* pristine InP(110), surface P atom (bonded to 3 In, and to F of the adsorbate; 0.5 Å below the adsorbate-free surface's top heavy atom) beside reacted SF6 (split into F3S (with no bond to the surface), 2 × F (on In) and F (on P)), coverage 0.68 per nm²: r²SCAN+rVV10 (remark: other products may be lower) shortest P-In bond distance 2.54 Å, maximum P–In bond length 2.59 Å, length of the P-F bond to the adsorbed species 1.63 Å